DFT results

Crystal & Case & Functional & Remark & Net spin moment (charge +4) [μB] \\
\hline
baddeleyite-type HfO2 & complex formed by C replacing O and C replacing O (C_O–C_O) & hybrid DFT (HSE06) & C_O–C_O(+4) has rearranged away from the named sites; a level of C_O–C_O may be missing & 0 \\